First-principles data

According to PET-OMat-S (machine-learned potential), Li2ZnGeTe4 in I-4 has a VRH shear modulus G of 13.09 GPa, an E$_{Hill}$ of 33.60 GPa, an elastic stiffness coefficient c$_{11}$ of 36.95 GPa, an elastic stiffness coefficient c$_{12}$ of 18.37 GPa, an elastic stiffness coefficient c$_{13}$ of 20.78 GPa and an elastic stiffness coefficient c$_{33}$ of 39.05 GPa.

According to DFT (LDA), Mg2AuCu3 in R-3m has an atomic volume of 15 Å^3/atom.

At the DFT-HSE06 level, tetragonal Ti$_{3}$Zn$_{2}$Al in P4/mmm (remark: doubtful: it includes the strain energy of another functional's geometry) shows a formation enthalpy of -0.3 eV per atom.

At the DFT-r2SCAN level, Hf5Pd in P4/mmm shows an elastic stiffness coefficient c$_{33}$ of 142.4 GPa, an elastic stiffness coefficient c$_{44}$ of 72.38 GPa, an isotropic Poisson ratio (VRH) of 0.313, a longitudinal wave velocity of the polycrystalline aggregate of 3.745 km s⁻¹, an aggregate shear-wave velocity V$_{S}$ of 1.955 km s⁻¹ and a Debye temperature derived from elastic moduli of 236.4 K.

At the DFT-PBEsol level, cubic LiYAuTl in F$\bar{4}$3m shows a wavenumber of the lowest-lying optical phonon at the Brillouin zone centre (negative if imaginary) of 102.0 cm-1.

At the DFT-r2SCAN level, monoclinic Rb$_{2}$LaBiS$_{4}$ in P2/m shows an average high-frequency dielectric constant of 5.381 and an isotropically averaged refractive index n(λ → ∞) of 2.320.

At the vdW-DF3-opt1 level, PtTe in R-3m (+2.4% uniaxial strain along [1-100]) shows a density of states N(E) averaged over approximately E$_{F}$ ± 0.2 eV of 0.475 states/eV per atom and a mean Fermi speed of 7.842 10⁵ m/s.

At the DFT-r2SCAN level, orthorhombic Rb$_{2}$PdO$_{2}$ in Immm shows an atomic volume of 18 Å^3/atom.

According to DFT-r2SCAN, trigonal Mg$_{3}$Zn$_{5}$S$_{5}$Se$_{3}$ in P3m1 has a computed E$_{g}$ of 2.1 eV.

According to HSE06+D3(BJ), monoclinic InAsS$_{3}$ in C2/m has an atomic volume of 21 Å^3/atom.

At the rMS-RPBEl level, hexagonal GeSi$_{3}$ in P$\bar{6}$m2 shows an atomic volume of 21 Å^3/atom.

At the WC level, tetragonal Cs$_{2}$SeI$_{4}$ in I4/mmm shows a computed min. direct gap of 1.571 eV.